Simulation summary

With PET-OMat-S (machine-learned potential), we obtain for TaNb2TiC4 in Pmm2, No. 25 an atomic volume of 11.1 Å³/atom.

Calculations on YSc3InN5 in Imm2 with DFT-PBEsol (remark: doubtful) yield a direction-averaged optical dielectric constant of 10.46, an isotropic average of the lattice thermal conductivity tensor at 300 K of 8.863 W m-1 K-1, a Tr(κL)/3 at 300 K with zero isotopic mass variance of 8.867 W m-1 K-1 and a zero-frequency electronic refractive index (directional average) of 3.233.

Calculations on Na2LiTaSSe3 in Cm with DFT-HSE06 yield a calculated band-gap energy of 3.64 eV.

With DFT-r2SCAN, we obtain for ZnS in P6_3mc, No. 186 (P = 10 GPa) a min. optical phonon freq. at Γ (imag. as negative) of 19.22 cm⁻¹, a direction-averaged optical dielectric constant of 5.480, a zero-frequency electronic refractive index (directional average) of 2.341 and a signed birefringence (nε − nω) of 0.004. As measured, ZnS (phase not stated) at ambient pressure has a refractive index of 2.37 (mean index). As measured, ZnS (sphalerite, F-43m) at ambient pressure has an electronic permittivity of 5.2. As measured, ZnS (wurtzite, P63mc) at ambient pressure has a size of the birefringence of 0.004 (single crystal, at 1400 nm).

With DFT-HSE06, we obtain for AlCuMo in Fmmm, No. 69 a calculated band-gap energy of 0.00 eV.

Calculations on ordered Mo0.5W0.5V2 in F-43m, No. 216 with MACE-MPA-0 (machine-learned potential) (remark: without LO-TO splitting) yield an ω_max(Γ) of 228 cm⁻¹.

With DFT-r2SCAN, we obtain for C11b AlCr2 (+1.6% biaxial strain parallel to (110)) a min. optical phonon freq. at Γ (imag. as negative) of 216.2 cm⁻¹.

Calculations on In2KCsO2 in Cm, No. 8 with DD-r²SCANH yield a calculated minimum direct band gap of 2.591 eV.

With DFT-r2SCAN, we obtain for CaBiAsO6 in P312 (-1% biaxial strain in the (11-20) plane) an atomic volume of 12.9 Å³/atom.

Calculations on cubic BN (+0.8% biaxial strain parallel to (110)) with DD-r²SCANH yield a calculated band-gap energy of 6.50 eV. In experiments on unstrained BN (zincblende, F-43m), the band gap is 6.4 eV (300 K).

Calculations on NbAgNa2O4 in I-42m, No. 121 with MACE-MPA-0 (machine-learned potential) yield a c44 of 20.38 GPa, a Poisson's ratio (Voigt–Reuss–Hill average) of 0.360, a longitudinal wave velocity of the polycrystalline aggregate of 4.140 km s⁻¹, a vt (polycrystal) of 1.935 km s⁻¹ and a Debye temperature (elastic) of 252.9 K.

With DFT-PBEsol, we obtain for Ag2BaSiTe2SSe in Cm, No. 8 (remark: doubtful: the cell and its end members may not have kept one structure) an alloy formation enthalpy from the Cm parent compounds BaAg2SiS3Se and BaAg2SiTe3Se of 14.61 meV atom⁻¹.

Calculations on TiLuN2 in R-3m, No. 166 with DFT-r2SCAN yield an intrinsic resistivity at 300 K of 18.8 μΩ·cm.

Calculations on ordered ZnS0.2Te0.8 in R3m, No. 160 (under +3.38% shear between [11-20] and [0001]) with DFT-PBEsol yield a min. optical phonon freq. at Γ (imag. as negative) of 29.64 cm⁻¹.

Calculations on Cd5SSe2Te2 in R3m, No. 160 with DFT-HSE06 yield a calculated minimum direct band gap of 1.006 eV.

Calculations on AlSe in P6_3/mmc, No. 194 with PET-OMAD-S (machine-learned potential) (remark: doubtful: it includes the strain energy of another functional's geometry) yield a formation energy per atom of -0.43 eV/atom.

Calculations on Cu2Mg2Ba in I4/mmm, No. 139 with PET-OMat-S (machine-learned potential) yield a B0 of 37 GPa.

Calculations on HGaO2 in Cmc2_1, No. 36 with MN15 yield a calculated band-gap energy of 7.20 eV. Experiment gives HGaO2 (α, orthorhombic, Pnma) an optical gap of 5.27 eV (direct allowed, sol-gel film on quartz annealed at 300 C, UV-VIS absorption).

Calculations on InScCO in R-3m, No. 166 with B3PW91 yield a calculated minimum direct band gap of 1.018 eV.

With DFT-r2SCAN, we obtain for NiRhMo in P6_3/mmc, No. 194 (remark: doubtful) a formation energy per atom of 0.08 eV/atom.

With B3PW91, we obtain for Hg2Ag2P2Se5S3 in P1, No. 1 (remark: doubtful: it includes the strain energy of another functional's geometry) an alloy formation enthalpy from the Pc parent compounds AgHgPS4 and AgHgPSe4 of 2.588 meV atom⁻¹.

With DFT (LDA), we obtain for CuIr2Ba in R3m, No. 160 (-3.6% (0001) biaxial strain, out-of-plane dimension fixed) an average DOS within approximately ±0.2 eV of the Fermi level of 0.974 states/eV per atom and an avg. Fermi velocity vF of 2.722 10⁵ m/s.

Calculations on AuC2N3 in Cmcm, No. 63 with GW (G0W0@r²SCAN) yield a calculated minimum direct band gap of 3.440 eV.

With DFT-PBEsol, we obtain for ZnAlPTe in R3m a c13 of 36.49 GPa, a c33 of 127.5 GPa, a c44 of 28.36 GPa, a Poisson's ratio (Voigt–Reuss–Hill average) of 0.284, a longitudinal wave velocity of the polycrystalline aggregate of 5.042 km s⁻¹ and a vt (polycrystal) of 2.770 km s⁻¹.

With PET-MAD-S 1.6 (machine-learned potential), we obtain for Be3Cd3Se4Te2 in P3m1, No. 156 a formation energy per atom of -0.62 eV/atom.

Calculations on AuAgI2 in P6_3/mmc, No. 194 with MS2 (remark: doubtful: it includes the strain energy of another functional's geometry) yield a formation energy per atom of -0.03 eV/atom.

With evGW@r²SCAN, we obtain for Rb3BAs2 in C2/c, No. 15 (P = 3 GPa) a calculated minimum direct band gap of 3.269 eV.

With DFT-HSE06, we obtain for SnCdCu2Se2S2 in Fmm2, No. 42 an atomic volume of 23.1 Å³/atom.

Calculations on Al5Cu2Ru3 in P2/m, No. 10 with DFT-PBEsol (remark: doubtful) yield an average DOS within approximately ±0.2 eV of the Fermi level of 0.291 states/eV per atom.

With MACE-MPA-0 (machine-learned potential), we obtain for Mg3ZnZr4Rh4 in I4mm a vt (polycrystal) of 2.545 km s⁻¹ and a Debye temperature (elastic) of 323.4 K.

Calculations on Ga2Se5 in I4/m, No. 87 with r²SCAN+D3(BJ)-ATM yield a total (electronic + ionic) dielectric constant of 23.8.

With DFT-HSE06, we obtain for CuAu-ordered GaAlAs2 in P-4m2 a calculated band-gap energy of 1.88 eV.